First-principles data

According to RPBE//rev-vdW-DF2, HCHO on the (0001) face of ruthenium precovered by 1,3-cyclohexadiene at 1.9 per nm² (1.59 nm² cell, chd: 1,3-cyclohexadiene) (remark: the same calculation in rev-vdW-DF2 missed its lab check on clean surfaces) has an adsorbate binding energy (negative = attractive) of -0.50 eV.

According to RPBE//rev-vdW-DF2, CH₃CH₂I on EtCp-precovered Rh(111) (1.9 EtCp/nm²) (supercell area of 1.57 nm²) (remark: the same calculation in rev-vdW-DF2 missed its lab check on clean surfaces) has an adsorbate binding energy (negative = attractive) of -0.11 eV.

At the RPBE//rev-vdW-DF2 level, Ir(EtCp)(cod) adsorbed on Ir(211) precovered with 1.1 (EtCp) per nm² (1.82 nm² cell, cod: 1,5-cyclooctadiene) (remark: the same calculation in rev-vdW-DF2 missed its lab check on clean surfaces; the layer rearranges into a higher form than its reference, and a lower one may exist; an adsorbate's ring lies on the surface, and has nearly left its metal; the search may have missed a lower arrangement of the layer) shows an adsorbate binding energy (negative = attractive) of 0.41 eV and a change in adsorption energy relative to the clean surface (positive = weaker binding) of 1.02 eV.

At the r2SCAN+rVV10 in VASP level, HCOOH adsorbed on F-terminated Si(100)-(2×1) with one F per dimer atom (molecular adsorbate, areal density 0.85 nm⁻²) (remark: not checked against measurements; at best metastable, as a reacted form is lower in r2SCAN+rVV10) shows an electronic adsorption energy ΔE_ads, exothermic negative of -0.76 eV.